Computed values

Calculations on free F2(H3SiO)Si-OH with CCSD(T) at the basis limit yield a Si-O bond energy of 6.083 eV, a ΔE_rxn with atomic F of -1.126 eV and an energy of reaction with the CF radical of -2.153 eV.